We ran scalar-relativistic r2SCAN on an isolated pair of neutral Cd and Re atoms (lowest electronic state found, positive if the Re end is positive) and found that its dipole moment (0.9 Å apart) is 0.82 D, its dipole moment (1 Å apart) is 1.18 D, its dipole moment (1.1 Å apart) is 1.54 D, its dipole moment (1.2 Å apart) is 1.63 D, its dipole moment (1.3 Å apart) is 1.30 D and its dipole moment (1.4 Å apart) is 0.78 D.